First-principles data

| crystal | symmetry | case | theory | remark | result |
|---|---|---|---|---|---|
| HfO2 (hafnium oxide) | #29 | Sr-on-Hf substitution, in its lowest form at each charge | DD-r2SCAN | not checked against measurements | lowest of the three principal elastic dipole components, charge -2, Fermi level pinned to the VBM (positive = lattice dilation) 16.1 eV; elastic dipole tensor, middle principal component, q = -2, EF at VBM, positive if the defect expands the lattice 21.7 eV; elastic dipole tensor, max. principal value (q = -2, EF at VBM, > 0 for expansion) 28.1 eV |
| 3C-SiC | F-43m | interstitial H, in its lowest form at each charge | DD-r2SCAN | not checked against measurements | lowest of the three principal elastic dipole components, charge +1, Fermi level pinned to the VBM (positive = lattice dilation) -1.2 eV; elastic dipole tensor, middle principal component, q = +1, EF at VBM, positive if the defect expands the lattice 4.2 eV; elastic dipole tensor, max. principal value (q = +1, EF at VBM, > 0 for expansion) 5.4 eV |